First-principles data

Compound; Space group; Method; Remark; B/G; Compressional wave velocity [km/s]; Shear wave velocity [km/s]; Average speed of sound [km/s]; TD [K]; Minimum lattice thermal conductivity [W/(m K)]
intermetallic SrCoNi₂; R3̄m; r²SCAN; metallic, and in good metals electrons carry most of the heat; 2.16; 4.47; 2.39; 2.67; 300; 0.73
Ba1 O6 Ta1 Te1; P3̄1c; r²SCAN; metallic, and in good metals electrons carry most of the heat; 3.18; 4.46; 2.10; 2.36; 278; 0.75